ZrAuIn2 (P4/mmm) | DFT (PBEsol) (remark: without LO-TO splitting) | highest optical phonon frequency at Γ: 201 cm^-1
Pb4SSe2Te (P2/m), biaxially strained by +1.6% in the (001) plane | GFN1-xTB (tight binding) (remark: without LO-TO splitting) | highest optical phonon frequency at Γ: 221 cm^-1
Sc2TiGaC (P4/mmm) | DFT (PBEsol) (remark: without LO-TO splitting) | highest optical phonon frequency at Γ: 621 cm^-1
ScIn2N3 (Imm2) | r2SCAN meta-GGA (remark: without LO-TO splitting) | highest optical phonon frequency at Γ: 587 cm^-1
LiSrCuF6 (P312), +0.75% uniaxial strain parallel to [1-100] | r2SCAN meta-GGA (remark: without LO-TO splitting) | highest optical phonon frequency at Γ: 518 cm^-1
NaBaSeF (P4/nmm) | r²SCAN+D3(BJ)-ATM (remark: without LO-TO splitting) | highest optical phonon frequency at Γ: 293 cm^-1
BaZrAsPO8 (Cm), -1.6% biaxial strain in the (001) plane | r2SCAN meta-GGA (remark: without LO-TO splitting) | highest optical phonon frequency at Γ: 1150 cm^-1
In4Al4SbAs7 (R3m) | r2SCAN meta-GGA (remark: without LO-TO splitting) | highest optical phonon frequency at Γ: 372 cm^-1
Zr2NbMo3 (R-3m) | DFT (PBEsol) (remark: without LO-TO splitting) | highest optical phonon frequency at Γ: 329 cm^-1
InGa2B2N5 (R3m), at 1.5 gigapascals | DFT (PBEsol) (remark: without LO-TO splitting) | highest optical phonon frequency at Γ: 1231 cm^-1
LiNaZnS2 (C2/c) | DFT (PBEsol) (remark: without LO-TO splitting) | highest optical phonon frequency at Γ: 398 cm^-1
AlIn3NP3 (Cm), +1.2% shear deformation between [100] and [010] | DFT (PBEsol) (remark: without LO-TO splitting) | highest optical phonon frequency at Γ: 651 cm^-1
AlInO2Cl2 (Pmm2) | SevenNet-l3i5+D3(BJ) (machine-learned potential) (remark: without LO-TO splitting) | highest optical phonon frequency at Γ: 701 cm^-1
Ni5AlAs (P4/mmm) | SevenNet-l3i5 (machine-learned potential) (remark: without LO-TO splitting) | highest optical phonon frequency at Γ: 316 cm^-1
Ca2Au (Cmce), -0.5% uniaxial strain parallel to [100] | HSE06 hybrid DFT (remark: without LO-TO splitting) | highest optical phonon frequency at Γ: 174 cm^-1
Pt4Ag3 (I4/mmm) | PET-OMat-S (machine-learned potential) (remark: without LO-TO splitting) | highest optical phonon frequency at Γ: 173 cm^-1